Calculated properties

Q: What does HSE06 give for a carbon–titanium defect pair (C_O–Ti_Hf) in ordered Hf0.5Zr0.5O2 [Pc] (chemically ordered alloy, most stable configuration at every charge state) (remark: not checked against measurements)?
A: The relaxation volume of the defect with charge -2, electron chemical potential at the VBM is 4.2 Å^3, the relaxation volume at charge -2, Fermi level at the bottom of the conduction band is 0.7 Å^3, the dE_f/dε_∥ ((001) biaxial strain, tension positive, charge state -2, EF = E_VBM) is -47 meV/% and the first derivative of the defect formation energy with respect to tensile strain, [100] uniaxial stress, q = -2, Fermi level pinned at the top of the valence band is 19 meV/%.

Q: What does r2SCAN give for a silicon–hydrogen defect pair (Si_La–H_i) in A-type lanthana (charge 0, Cs symmetry, local vibrational mode: the 3rd highest of 7, shared by the defect's H and Si) (remark: its lab check passed, but had no case like this)?
A: The H→D isotope shift of the defect's harmonic vibrational frequency is -5.1 cm-1, the harmonic H/D frequency ratio with the defect's H replaced by D is 1.006, the change in harmonic wavenumber when the defect's silicon-28 atom is replaced by silicon-30 is -10.6 cm-1 and the ¹⁶O → ¹⁸O isotope shift of the harmonic frequency for an O atom 1.65 Å from the defect Si atom is -14.6 cm-1.

Task: estimate the PBEsol on HSE06 geometries result for an yttrium–copper defect pair (Y_Hf–Cu_i) in m-hafnia (charge -1, spin 1/2, about C1 symmetry, nucleus: O with 4 Hf at 2.10 to 2.32 Å, 2.88 Å from the atom with the most spin) (remark: this charge is never the stable one).
Answer: ¹⁷O isotropic hyperfine coupling constant -9.56 MHz, electron–nuclear dipolar coupling constant T for ¹⁷O (A∥ = A_iso + 2T) -6.87 MHz, ¹⁷O CQ -0.47 MHz and Voronoi atomic spin population ρ 0.061 electrons

Q: What does r2SCAN give for an O atom (bonded to 1 In and 2 Ga; 2.76 Å from the defect) at an O vacancy holding one H (charge +1; as H on metal; the missing O was bonded to 2 In and 2 Ga; nearest metals Ga at 1.8 Å, In at 2.2 Å, Ga at 2.3 Å, In at 2.4 Å and Ga at 3.4 Å) in amorphous In-Ga oxide (In:Ga = 2:1) (remark: not checked against measurements; a learned potential made the glass; the structure isn't a minimum in HSE06; without the cell's charged background, about 0.2 eV higher per unit of positive charge; with the core hole its sign may differ)?
A: The initial-state oxygen 1s core-electron binding energy minus its mean value in the film without defects is -0.30 eV and the initial-state contribution to the O 1s binding energy shift, referenced to the same atom with no defect present is -0.02 eV.

Task: estimate the DD-r2SCAN result for Cl on C's site next to a vacancy of Si in 4H-SiC [P63mc] (in its lowest form at each charge) (remark: the spin is unsure; not checked against measurements).
Answer: relaxation volume of the defect with charge +1, electron chemical potential at the VBM 7.6 Å^3, relaxation volume at charge +1, Fermi level at the bottom of the conduction band 8.1 Å^3, dE_f/dε_∥ ((001) biaxial strain, tension positive, charge state +1, EF = E_VBM) -221 meV/%, strain derivative of the defect formation energy for uniaxial stress along [100] (tensile strain positive), charge state +1, EF at the VBM, minimum over defect orientations -112 meV/% and maximum strain derivative of the defect formation energy over orientations, uniaxial tension along [100], charge state +1, Fermi level at the VBM -76 meV/%

Q: What does rev-vdW-DF2//r2SCAN+rVV10 give for the etch step (*O)2Si(OH)2 + HF(g) + NH3(g) → (*O)SiF(OH)2 + *OH + NH3(g) (HF breaking the Si-O back bond, with NH3 as the proton's relay) on a-SiO2 surface, OH coverage 4.1 nm⁻² (initial d(Si–O) = 1.60, 1.63, 1.64, 1.64 Å at one Si site, 1.45 nm² supercell) (remark: not checked against measurements; a proton is already shared or passed in the adsorbed state; one patch of a glass that a learned potential made; one site of one small amorphous model; the surface is metastable, as it has a lower form)?
A: The E_coads of both molecules before reaction (negative if bound) is -1.81 eV.

Q: What does r2SCAN give for diffusion of the interstitial N in bulk Al3Sc (remark: this method missed its lab check)?
A: The diffusion barrier is 1.06 eV.

Task: estimate the r2SCAN result for tantalum diffusion by exchange with a vacancy in cubic OsAl [Pm-3m] (substitutional on the Al site, paired with V_Al) (remark: not checked against measurements; in the lowest pair an atom of Os has filled the Al vacancy and left its own site empty).
Answer: solute–vacancy binding enthalpy at 0 K (positive when the pair is bound) -0.02 eV